Calculated properties

Formula & Symmetry & Theory & Result \\
\hline
Cu2CdSiSeS3 & Cm & r2SCAN & √⟨u_a²⟩ of S at 298 K 0.096 Å; u$_{rms}$(S) along b at 298 K 0.096 Å; rms vibrational amplitude of sulfur in the c direction at 298 K 0.093 Å \\
KPtIO6 & P312 & r2SCAN & rms vibrational amplitude of potassium in the c direction at 298 K 0.105 Å; 298 K rms displacement ⟨u_⊥c²⟩^(1/2) of potassium atoms 0.135 Å; rms vibrational amplitude of platinum in the c direction at 298 K 0.090 Å; 298 K rms displacement ⟨u_⊥c²⟩^(1/2) of platinum atoms 0.062 Å; rms vibrational amplitude of iodine in the c direction at 298 K 0.090 Å; 298 K rms displacement ⟨u_⊥c²⟩^(1/2) of iodine atoms 0.063 Å \\
CaGe$_2$NbO$_7$ & #5 & r2SCAN & √⟨u_a²⟩ of Ca at 298 K 0.106 Å; u$_{rms}$(Ca) along b at 298 K 0.083 Å; rms vibrational amplitude of calcium in the c direction at 298 K 0.146 Å; √⟨u_a²⟩ of Ge at 298 K 0.069 Å; u$_{rms}$(Ge) along b at 298 K 0.073 Å; rms vibrational amplitude of germanium in the c direction at 298 K 0.071 Å \\
CHN$_5$O$_3$ & #9 & r²SCAN+rVV10 & √⟨u_a²⟩ of C at 298 K 0.132 Å; u$_{rms}$(C) along b at 298 K 0.131 Å; rms vibrational amplitude of carbon in the c direction at 298 K 0.126 Å; √⟨u_a²⟩ of H at 298 K 0.167 Å; u$_{rms}$(H) along b at 298 K 0.191 Å; rms vibrational amplitude of hydrogen in the c direction at 298 K 0.198 Å \\
Ca$_3$F$_7$ & #12 & r2SCAN & √⟨u_a²⟩ of Ca at 298 K 0.087 Å; u$_{rms}$(Ca) along b at 298 K 0.083 Å; rms vibrational amplitude of calcium in the c direction at 298 K 0.104 Å; √⟨u_a²⟩ of F at 298 K 0.103 Å; u$_{rms}$(F) along b at 298 K 0.107 Å; rms vibrational amplitude of fluorine in the c direction at 298 K 0.119 Å \\
Mg2ZnTe3 & Cc & r²SCAN+rVV10 & √⟨u_a²⟩ of Te at 298 K 0.121 Å; u$_{rms}$(Te) along b at 298 K 0.120 Å; rms vibrational amplitude of tellurium in the c direction at 298 K 0.122 Å \\
CuBeGaSe$_3$ & #8 & r2SCAN & √⟨u_a²⟩ of Cu at 298 K 0.116 Å; u$_{rms}$(Cu) along b at 298 K 0.119 Å; rms vibrational amplitude of copper in the c direction at 298 K 0.117 Å; √⟨u_a²⟩ of Be at 298 K 0.102 Å; u$_{rms}$(Be) along b at 298 K 0.105 Å; rms vibrational amplitude of beryllium in the c direction at 298 K 0.103 Å \\
CaGeS$_2$ & #26 & r2SCAN & √⟨u_a²⟩ of Ca at 298 K 0.092 Å; u$_{rms}$(Ca) along b at 298 K 0.098 Å; rms vibrational amplitude of calcium in the c direction at 298 K 0.128 Å; √⟨u_a²⟩ of Ge at 298 K 0.108 Å; u$_{rms}$(Ge) along b at 298 K 0.109 Å; rms vibrational amplitude of germanium in the c direction at 298 K 0.090 Å \\
NbV2O6 & P1 & r²SCAN+U & √⟨u_a²⟩ of Nb at 298 K 0.060 Å; u$_{rms}$(Nb) along b at 298 K 0.063 Å; rms vibrational amplitude of niobium in the c direction at 298 K 0.053 Å; √⟨u_a²⟩ of V at 298 K 0.057 Å; u$_{rms}$(V) along b at 298 K 0.059 Å; rms vibrational amplitude of vanadium in the c direction at 298 K 0.063 Å \\
Mn2WSe4 & P1 & r2SCAN & √⟨u_a²⟩ of Mn at 298 K 0.097 Å; u$_{rms}$(Mn) along b at 298 K 0.095 Å; rms vibrational amplitude of manganese in the c direction at 298 K 0.097 Å; √⟨u_a²⟩ of W at 298 K 0.082 Å; u$_{rms}$(W) along b at 298 K 0.083 Å; rms vibrational amplitude of tungsten in the c direction at 298 K 0.080 Å \\
Cu$_2$ZnGeTeS$_3$ & #8 & r2SCAN & √⟨u_a²⟩ of Ge at 298 K 0.087 Å; u$_{rms}$(Ge) along b at 298 K 0.090 Å; rms vibrational amplitude of germanium in the c direction at 298 K 0.086 Å; √⟨u_a²⟩ of Te at 298 K 0.091 Å; u$_{rms}$(Te) along b at 298 K 0.099 Å; rms vibrational amplitude of tellurium in the c direction at 298 K 0.094 Å \\
YInBr$_6$ & #5 & r²SCAN+rVV10 & √⟨u_a²⟩ of Y at 298 K 0.135 Å; u$_{rms}$(Y) along b at 298 K 0.133 Å; rms vibrational amplitude of yttrium in the c direction at 298 K 0.171 Å; √⟨u_a²⟩ of In at 298 K 0.137 Å; u$_{rms}$(In) along b at 298 K 0.135 Å; rms vibrational amplitude of indium in the c direction at 298 K 0.150 Å \\
NaO$_3$ & #44 & r2SCAN & √⟨u_a²⟩ of Na at 298 K 0.151 Å; u$_{rms}$(Na) along b at 298 K 0.134 Å; rms vibrational amplitude of sodium in the c direction at 298 K 0.156 Å; √⟨u_a²⟩ of O at 298 K 0.195 Å; u$_{rms}$(O) along b at 298 K 0.120 Å; rms vibrational amplitude of oxygen in the c direction at 298 K 0.151 Å \\
Cu$_2$ZnSiTe$_2$Se$_2$ & #5 & r2SCAN & √⟨u_a²⟩ of Se at 298 K 0.093 Å; u$_{rms}$(Se) along b at 298 K 0.097 Å; rms vibrational amplitude of selenium in the c direction at 298 K 0.097 Å \\
Mn$_2$FeWO$_6$ & #1 & r²SCAN+U & √⟨u_a²⟩ of W at 298 K 0.063 Å; u$_{rms}$(W) along b at 298 K 0.065 Å; rms vibrational amplitude of tungsten in the c direction at 298 K 0.065 Å; √⟨u_a²⟩ of O at 298 K 0.081 Å; u$_{rms}$(O) along b at 298 K 0.083 Å; rms vibrational amplitude of oxygen in the c direction at 298 K 0.089 Å \\
wolframite-type MnMoO4 & P2/c & r²SCAN+U & √⟨u_a²⟩ of Mn at 298 K 0.079 Å; u$_{rms}$(Mn) along b at 298 K 0.089 Å; rms vibrational amplitude of manganese in the c direction at 298 K 0.078 Å; √⟨u_a²⟩ of Mo at 298 K 0.076 Å; u$_{rms}$(Mo) along b at 298 K 0.066 Å; rms vibrational amplitude of molybdenum in the c direction at 298 K 0.059 Å \\
SrAl$_2$As$_2$O$_7$ & #155 & r2SCAN & rms vibrational amplitude of oxygen in the c direction at 298 K 0.118 Å; 298 K rms displacement ⟨u_⊥c²⟩^(1/2) of oxygen atoms 0.107 Å \\
MgMn$_2$SnO$_6$ & #146 & r²SCAN+U & rms vibrational amplitude of oxygen in the c direction at 298 K 0.076 Å; 298 K rms displacement ⟨u_⊥c²⟩^(1/2) of oxygen atoms 0.072 Å \\
Cu(BF$_4$)$_2$ & #12 & r²SCAN+rVV10 & √⟨u_a²⟩ of Cu at 298 K 0.137 Å; u$_{rms}$(Cu) along b at 298 K 0.191 Å; rms vibrational amplitude of copper in the c direction at 298 K 0.112 Å; √⟨u_a²⟩ of B at 298 K 0.128 Å; u$_{rms}$(B) along b at 298 K 0.160 Å; rms vibrational amplitude of boron in the c direction at 298 K 0.120 Å \\
Cu$_2$CdSiSe$_2$S$_2$ & #5 & r2SCAN & √⟨u_a²⟩ of Si at 298 K 0.086 Å; u$_{rms}$(Si) along b at 298 K 0.088 Å; rms vibrational amplitude of silicon in the c direction at 298 K 0.088 Å; √⟨u_a²⟩ of Se at 298 K 0.104 Å; u$_{rms}$(Se) along b at 298 K 0.099 Å; rms vibrational amplitude of selenium in the c direction at 298 K 0.097 Å \\
Ag$_2$GaBS$_4$ & #82 & r2SCAN & rms vibrational amplitude of sulfur in the c direction at 298 K 0.112 Å; 298 K rms displacement ⟨u_⊥c²⟩^(1/2) of sulfur atoms 0.096 Å \\
CsV3O6(SeO3)2 & P63 & r2SCAN & rms vibrational amplitude of cesium in the c direction at 298 K 0.162 Å; 298 K rms displacement ⟨u_⊥c²⟩^(1/2) of cesium atoms 0.130 Å; rms vibrational amplitude of vanadium in the c direction at 298 K 0.100 Å; 298 K rms displacement ⟨u_⊥c²⟩^(1/2) of vanadium atoms 0.079 Å; rms vibrational amplitude of selenium in the c direction at 298 K 0.085 Å; 298 K rms displacement ⟨u_⊥c²⟩^(1/2) of selenium atoms 0.097 Å \\
ZnInAsSe & #160 & r²SCAN+rVV10 & rms vibrational amplitude of selenium in the c direction at 298 K 0.106 Å; 298 K rms displacement ⟨u_⊥c²⟩^(1/2) of selenium atoms 0.105 Å \\
Hg$_2$Ge$_2$AsP$_3$ & #5 & r2SCAN & √⟨u_a²⟩ of As at 298 K 0.113 Å; u$_{rms}$(As) along b at 298 K 0.092 Å; rms vibrational amplitude of arsenic in the c direction at 298 K 0.099 Å; √⟨u_a²⟩ of P at 298 K 0.095 Å; u$_{rms}$(P) along b at 298 K 0.095 Å; rms vibrational amplitude of phosphorus in the c direction at 298 K 0.093 Å \\
AgGaTeSe & #24 & r²SCAN+rVV10 & √⟨u_a²⟩ of Te at 298 K 0.121 Å; u$_{rms}$(Te) along b at 298 K 0.129 Å; rms vibrational amplitude of tellurium in the c direction at 298 K 0.135 Å; √⟨u_a²⟩ of Se at 298 K 0.127 Å; u$_{rms}$(Se) along b at 298 K 0.124 Å; rms vibrational amplitude of selenium in the c direction at 298 K 0.141 Å \\
BaAl$_2$SiS$_6$ & #1 & r2SCAN & √⟨u_a²⟩ of Ba at 298 K 0.141 Å; u$_{rms}$(Ba) along b at 298 K 0.148 Å; rms vibrational amplitude of barium in the c direction at 298 K 0.141 Å; √⟨u_a²⟩ of Al at 298 K 0.102 Å; u$_{rms}$(Al) along b at 298 K 0.096 Å; rms vibrational amplitude of aluminum in the c direction at 298 K 0.096 Å \\
Cu2SnTe3 & Imm2 & r²SCAN+rVV10 & √⟨u_a²⟩ of Te at 298 K 0.113 Å; u$_{rms}$(Te) along b at 298 K 0.109 Å; rms vibrational amplitude of tellurium in the c direction at 298 K 0.111 Å \\
CaNb$_3$O$_8$ & #8 & r2SCAN & √⟨u_a²⟩ of O at 298 K 0.100 Å; u$_{rms}$(O) along b at 298 K 0.108 Å; rms vibrational amplitude of oxygen in the c direction at 298 K 0.096 Å \\
NiAlS$_2$ & #24 & r2SCAN & √⟨u_a²⟩ of Ni at 298 K 0.120 Å; u$_{rms}$(Ni) along b at 298 K 0.097 Å; rms vibrational amplitude of nickel in the c direction at 298 K 0.111 Å; √⟨u_a²⟩ of Al at 298 K 0.092 Å; u$_{rms}$(Al) along b at 298 K 0.093 Å; rms vibrational amplitude of aluminum in the c direction at 298 K 0.091 Å \\
KVO$_2$(SeO$_4$)·3H$_2$O & #4 & r2SCAN & √⟨u_a²⟩ of K at 298 K 0.140 Å; u$_{rms}$(K) along b at 298 K 0.169 Å; rms vibrational amplitude of potassium in the c direction at 298 K 0.147 Å; √⟨u_a²⟩ of V at 298 K 0.084 Å; u$_{rms}$(V) along b at 298 K 0.108 Å; rms vibrational amplitude of vanadium in the c direction at 298 K 0.119 Å \\
GaAl$_2$Sb$_3$ & #9 & r²SCAN+rVV10 & √⟨u_a²⟩ of Ga at 298 K 0.106 Å; u$_{rms}$(Ga) along b at 298 K 0.105 Å; rms vibrational amplitude of gallium in the c direction at 298 K 0.105 Å; √⟨u_a²⟩ of Al at 298 K 0.104 Å; u$_{rms}$(Al) along b at 298 K 0.104 Å; rms vibrational amplitude of aluminum in the c direction at 298 K 0.104 Å \\
C40 NbSi$_2$ & - & r2SCAN & rms vibrational amplitude of niobium in the c direction at 298 K 0.048 Å; 298 K rms displacement ⟨u_⊥c²⟩^(1/2) of niobium atoms 0.048 Å; rms vibrational amplitude of silicon in the c direction at 298 K 0.061 Å; 298 K rms displacement ⟨u_⊥c²⟩^(1/2) of silicon atoms 0.067 Å \\